Computed values

r2SCAN+rVV10 gives TiWAl2Co2 in Imm2, #44 a density of states within about 0.4 eV of the Fermi level of 1.068 states/eV per atom. revTPSS predicts that vanadium pentoxide (V2O5) in Pmma, #51 (lattice fixed to that of Ta2O5) has a density of states within about 0.4 eV of the Fermi level of 0.214 states/eV per atom.